Simulation summary

[DFT-PBEsol] In3BP4 (R3m): electronic density of states near the Fermi level (within about 0.2 eV) = 0.035 states/eV per atom
[DFT (r2SCAN)] higher manganese silicide Mn4Si7, ε_[001] = -0.8%, uniaxial (remark: without LO-TO splitting): highest Γ-point phonon frequency = 551 1/cm
[PET-OMat-S+D3(BJ) (machine-learned potential)] In2TeSe (P-6m2): average volume per atom = 32.4 Å^3/atom
[mBEEF] HfW2N3 (P21/m): electronic density of states near the Fermi level (within about 0.4 eV) = 0.275 states/eV per atom
[DFT (r2SCAN)] ScNiTlF6 (P312): me* = 4.68 m0
[hybrid DFT (HSE06)] Y3Al2 (P4/mmm), at a pressure of 6 GPa: electronic density of states near the Fermi level (within about 0.2 eV) = 0.426 states/eV per atom
[r2SCAN+D3(BJ)-ATM] C4H12F4O2Se2Sn2 (P-1), at a pressure of 1 GPa: directionally averaged hole effective mass (harmonic mean) = 2.065 m0
[DFT (r2SCAN)] Al6CrZr (P4/mmm): net spin moment = 0.31 μ_B/atom
[HSE03] Ti2AlC MAX phase (P63/mmc): electronic density of states near the Fermi level (within about 0.2 eV) = 0.261 states/eV per atom
[DFT (r2SCAN)] AgK5As2 (R-3m), cell parameters taken from Rb5AgAs2: VRH shear modulus G = 4.98 GPa, Hill Young's modulus EH = 13.03 GPa, C11 = 20.19 GPa, C12 = 9.98 GPa, C13 = 1.76 GPa
[MACE-MPA-0 (machine-learned potential)] IrPd6Fe (P4/mmm) (remark: without LO-TO splitting): highest Γ-point phonon frequency = 208 1/cm
[rev-vdW-DF2] Zr2TiVS8 (P-3m1), at 1 GPa: largest atomic spin magnetic moment = 1.098 μ_B
[HSE06+D3] C13H10N4Te5 (C2): theoretical band-gap energy = 1.97 eV
[DFT-PBEsol] Cd4SnSTe4 (R-3m), on the lattice of Pb4SnSTe4: electronic density of states near the Fermi level (within about 0.2 eV) = 0.200 states/eV per atom
[hybrid DFT (HSE06)] lutetium dodecaboride (Fm-3m): electronic density of states near the Fermi level (within about 0.4 eV) = 0.064 states/eV per atom
[hybrid DFT (HSE06)] high-pressure clinoenstatite (MgSiO3) (C2/c): a = 9.413 Å, unit-cell edge length b = 8.840 Å, c-axis length = 5.001 Å, density = 3.287 g/cc, average nearest-neighbour interatomic distance = 1.696 Å, conventional unit cell angle β = 102.8 deg [measured: MgSiO3 (enstatite, Pbca): density 3.194 g/cm³ (at STP)]
[DFT (r2SCAN)] Mg2La3YO8 (Amm2): me* = 0.55 m0
[hybrid DFT (HSE06)] Ti2CuTe4 (C2/m): Debye characteristic temperature from elastic data = 233.4 K
[PBEsol+D3(BJ)] ordered Cd0.125Hg0.375Mg0.5S0.25Se0.75 (Cm), ε_[010] = -2%, uniaxial: directionally averaged hole effective mass (harmonic mean) = 0.224 m0
[hybrid DFT (HSE06)] Ag2Ti3 (I4/mmm): lowest zone-center optical phonon frequency (negative if imaginary) = 117.9 1/cm
[HSE12s+SOC] Au3Sr4Sb (I4/mmm): theoretical band-gap energy = 0.00 eV
[HLE17] SbNO (I212121), uniaxially strained by -4.5% along [001], zero transverse strain: theoretical min. direct gap = 2.046 eV
[MACE-MPA-0 (machine-learned potential)] Bi2ZnBa (I4/mmm) (remark: doubtful: it relaxed to a cell whose proportions differ from the given one's by over 8%): formation energy from the elements = -0.50 eV per atom
[DFT (LDA)] SnHg3Se2Te2 (P4mm): electronic density of states near the Fermi level (within about 0.2 eV) = 0.413 states/eV per atom